Relaxed structures from a DFT study of C on B's site next to C on N's site in BN (P63/mmc); at the measured lattice

They can include metastable forms, forms that only their symmetry keeps from distorting, and reference structures, such as a clean host or a free molecule. Many lattices were held, and may come from another functional. Learned potentials proposed many of the starting structures, and made any amorphous part.

A supercell with the defect (83 B, 2 C and 83 N atoms), relaxed in r2SCAN:
168
Lattice="-8.764 6.5056 -6.661 -8.764 6.5056 6.661 8.764 6.5056 -6.661" pbc="T T T"
C -0.056 11.629 -11.659
C -1.245 12.316 -11.658
N -1.263 13.722 -11.657
B -6.258 9.383 -8.327
B -3.753 9.383 -8.324
B -1.249 9.384 -8.32
B 1.254 9.384 -8.323
B 3.757 9.384 -8.328
N -5.006 10.106 -8.326
N -2.502 10.107 -8.321
N 0.002 10.106 -8.316
N 2.506 10.106 -8.323
B -5.006 11.551 -8.324
B -2.5 11.552 -8.316
B 0.002 11.552 -8.321
N -6.258 12.275 -8.327
N -3.754 12.275 -8.323
N -1.25 12.275 -8.31
B -6.258 13.72 -8.326
B -3.754 13.721 -8.322
B -1.25 13.719 -8.316
N -5.006 14.444 -8.326
N -2.502 14.443 -8.324
B -5.007 15.89 -8.326
N -6.258 16.612 -8.329
N -6.251 5.1 -4.996
N -3.747 5.094 -4.996
N -1.242 5.093 -4.996
N 1.264 5.092 -4.996
N 3.774 5.093 -4.996
N 6.292 5.122 -4.996
B -7.499 5.843 -4.997
B -5 5.816 -4.996
B -2.496 5.816 -4.996
B 0.009 5.815 -4.996
B 2.515 5.815 -4.996
B 5.017 5.826 -4.996
N -7.492 7.283 -4.996
N -4.997 7.265 -4.996
N -2.495 7.262 -4.996
N 0.008 7.261 -4.996
N 2.509 7.259 -4.996
N 5.007 7.261 -4.996
B -8.752 7.964 -4.996
B -6.242 7.998 -4.996
B -3.746 7.986 -4.996
B -1.245 7.985 -4.996
B 1.257 7.984 -4.996
B 3.754 7.985 -4.996
B 6.255 7.969 -4.996
N -8.767 9.411 -4.996
N -6.25 9.438 -4.996
N -3.747 9.433 -4.996
N -1.245 9.431 -4.996
N 1.258 9.429 -4.996
N 3.759 9.426 -4.996
B -10.012 10.14 -4.996
B -7.51 10.143 -4.996
B -4.998 10.159 -4.996
B -2.496 10.155 -4.996
B 0.006 10.154 -4.996
B 2.508 10.153 -4.996
N -10.014 11.584 -4.996
N -7.51 11.588 -4.996
N -5.001 11.601 -4.996
N -2.497 11.601 -4.996
N 0.007 11.599 -4.996
B -8.761 12.31 -4.996
B -6.257 12.317 -4.997
B -3.749 12.325 -4.996
B -1.245 12.323 -4.996
N -8.763 13.753 -4.996
N -6.256 13.761 -4.997
N -3.751 13.77 -4.997
N -1.245 13.768 -4.996
B -10.019 14.465 -4.996
B -7.509 14.483 -4.996
B -5.007 14.491 -4.997
B -2.498 14.492 -4.996
N -10.026 15.905 -4.996
N -7.514 15.924 -4.996
N -5.008 15.937 -4.997
B -8.782 16.632 -4.997
B -6.267 16.662 -4.996
B -2.502 2.878 -1.669
B 0.002 2.877 -1.668
N -3.754 3.601 -1.666
N -1.25 3.601 -1.667
N 1.254 3.601 -1.667
B -6.259 5.046 -1.662
B -3.754 5.046 -1.666
B -1.25 5.047 -1.667
B 1.254 5.046 -1.666
N -7.51 5.769 -1.654
N -5.006 5.769 -1.663
N -2.502 5.769 -1.666
N 0.002 5.769 -1.667
B -7.51 7.213 -1.66
B -5.006 7.215 -1.664
B -2.502 7.215 -1.667
B 0.002 7.215 -1.667
N -8.762 7.938 -1.661
N -6.258 7.938 -1.663
N -3.754 7.938 -1.666
N -1.25 7.938 -1.668
N 1.254 7.938 -1.667
B -11.266 9.384 -1.663
B -8.762 9.383 -1.663
B -6.258 9.383 -1.665
B -3.753 9.383 -1.668
B -1.249 9.384 -1.671
B 1.254 9.384 -1.669
N -12.518 10.106 -1.666
N -10.014 10.106 -1.664
N -7.51 10.106 -1.664
N -5.006 10.106 -1.667
N -2.502 10.107 -1.67
N 0.002 10.106 -1.676
B -15.023 11.552 -1.669
B -12.518 11.552 -1.665
B -10.014 11.552 -1.664
B -7.51 11.552 -1.665
B -5.006 11.551 -1.668
B -2.5 11.552 -1.675
B 0.002 11.552 -1.67
N -13.77 12.275 -1.668
N -11.266 12.275 -1.665
N -8.762 12.275 -1.664
N -6.258 12.275 -1.666
N -3.754 12.275 -1.669
N -1.25 12.275 -1.681
B -13.77 13.72 -1.666
B -11.266 13.721 -1.664
B -8.762 13.721 -1.664
B -6.258 13.72 -1.667
B -3.754 13.721 -1.671
B -1.25 13.719 -1.675
N -15.022 14.443 -1.668
N -12.518 14.444 -1.665
N -10.014 14.443 -1.663
N -7.51 14.443 -1.663
N -5.006 14.444 -1.667
N -2.502 14.443 -1.669
N -2.497 2.905 1.665
B -3.751 3.636 1.665
N -6.254 5.092 1.665
N -3.752 5.08 1.665
B -7.506 5.816 1.665
B -5.001 5.813 1.665
B -2.503 5.801 1.665
N -2.506 7.245 1.665
N -7.504 7.262 1.665
N -5 7.261 1.665
B -8.757 7.985 1.665
B -6.252 7.984 1.665
B -3.748 7.985 1.665
N -11.262 9.431 1.665
N -8.756 9.431 1.665
N -6.249 9.43 1.665
N -3.742 9.439 1.665
B -12.518 10.153 1.665
B -10.009 10.154 1.665
B -7.503 10.152 1.665
B -4.997 10.153 1.665
B -2.481 10.15 1.665
N -7.51 5.769 4.985
B -7.51 7.213 4.99
N -8.762 7.938 4.991
